{"formula": "trigonal Mo4PdAuN2", "sg": "P-3m1", "case": "(0001) slab", "xc": "r²SCAN", "E_vac − E_F [eV]": 5.1}
{"formula": "triclinic Mg9Ni6Ga4O21", "sg": "P-1", "xc": "r2SCAN+U", "E_f [eV per atom]": -2.3}